Calculated properties

Crystal & Symmetry & Case & Functional & Remark & Result \\
\hline
orthorhombic MoW & Ama2 & - & LDA & doubtful & N(E) within ~0.2 eV of EF 0.438 states/eV per atom \\
orthorhombic cobalt diantimonide & - & - & PBE & - & N(E) within ~0.2 eV of EF 0.338 states/eV per atom \\
CoPt2Ni & P3m1 & -3% biaxial strain in the (0001) plane & PBEsol & - & N(E) within ~0.2 eV of EF 1.163 states/eV per atom; mean magnitude of the group velocity on the Fermi surface 3.350 10⁵ m/s; degree of spin polarisation around EF -66.55 %; max. atomic spin moment ms 1.893 μ_B; strain-induced change in total energy 41.61 meV/atom; direction-averaged in-plane stress σip (positive for tension) -18.56 GPa \\
tetragonal Pd6TaSc & P4/mmm & +1.5% [001] uniaxial strain & LDA & doubtful & N(E) within ~0.2 eV of EF 0.222 states/eV per atom \\